Compound & System & Theory & Remark & Thermodynamic threshold energy at 0 K [eV] \\
\hline
ion-pair production in the gas phase (e + AsH2Cl → AsH2⁺ + Cl⁻ + e) & - & PBE0-D3(BJ)//ωB97X-D3(BJ) & not checked against measurements & 9.11 \\
the gas-phase ion-pair formation e⁻ + MoCl(OEt) → Mo(OEt)⁺ + Cl⁻ + e⁻ & - & PBE0-D3(BJ)//ωB97X-D3(BJ) & not checked against measurements & 7.83 \\
the gas-phase dissociative electron attachment e⁻ + GaMe2(OMe) → GaMe2 + OCH3⁻ & - & B2GP-PLYP-D3(BJ)//ωB97X-D3(BJ) & not checked against measurements & 2.62 \\
gas-phase dissociative electron attachment e⁻ + Nb(NMe2)3 → Nb(NMe2)2 + NMe2⁻ & - & B2GP-PLYP-D3(BJ)//ωB97X-D3(BJ) & not checked against measurements & 3.02 \\
gas-phase ion-pair formation e⁻ + ZnCl2(PMe3) → ZnCl2⁻ + PMe3⁺ + e⁻ & - & ωB97M-V//ωB97X-D3(BJ) & not checked against measurements & 7.70 \\
the gas-phase dissociative ionization e⁻ + C2H3 → CH2C⁺ + H + 2 e⁻ & parent molecule: vinyl radical & ωB97M-V//ωB97X-D3(BJ) & not checked against measurements & 14.46 \\
gas-phase dissociative ionization e⁻ + TeH(NHMe) → TeH⁺ + NHMe + 2 e⁻ & - & CCSD(T)//ωB97X-D3(BJ) & not checked against measurements & 10.90 \\
gas-phase dissociative electron attachment e⁻ + TiCl(OMe)2 → TiCl(OMe)⁻ + OCH3 & - & ωB97M-V//ωB97X-D3(BJ) & not checked against measurements; unsure, as CCSD(T) disagrees & 3.55 \\
the gas-phase dissociative electron attachment e⁻ + SiH3O → Si(O)H2 + H⁻ & parent molecule: siloxy radical & r2SCAN-D4//ωB97X-D3(BJ) & not checked against measurements & 0.71 \\
gas-phase dissociative ionization e⁻ + Sn(dmamp) → Sn + dmamp⁺ (rearranged) + 2 e⁻ & dmamp: 1-dimethylamino-2-methyl-2-propoxo & ωB97M-V//ωB97X-D3(BJ) & not checked against measurements; an atom's spin-orbit lowering may be too small & 8.37 \\
the gas-phase dissociative electron attachment e⁻ + iPrNH2 → CH3CHNH2 + CH3⁻ & parent molecule: isopropylamine & ωB97M-V//ωB97X-D3(BJ) & not checked against measurements & 3.42 \\
the gas-phase dissociative electron attachment e⁻ + CoS2 → CoS⁻ + S & - & ωB97M-V//ωB97X-D3(BJ) & not checked against measurements; a ground state's spin is unsure & 0.93 \\
the gas-phase dissociative ionization e⁻ + IrO4 → IrO3⁺ + O + 2 e⁻ & - & r2SCAN-D4//ωB97X-D3(BJ) & not checked against measurements & 13.52 \\
gas-phase dissociative electron attachment e⁻ + Rh(C5Me5)(cod) → Rh(cod) + C5Me5⁻ & cod: 1,5-cyclooctadiene & r2SCAN-D4//ωB97X-D3(BJ) & not checked against measurements & 2.66 \\
reaction SnClBr2(g) + e⁻ → SnClBr⁻(g) + Br(g) & - & PBE0-D3(BJ)//ωB97X-D3(BJ) & not checked against measurements & -0.18 \\
gas-phase dissociative ionization e⁻ + Ir(MeCp)(cod) → Ir(cod) + MeCp⁺ + 2 e⁻ & cod: 1,5-cyclooctadiene & B2GP-PLYP-D3(BJ)//ωB97X-D3(BJ) & not checked against measurements; a ground state's spin is unsure & 13.12 \\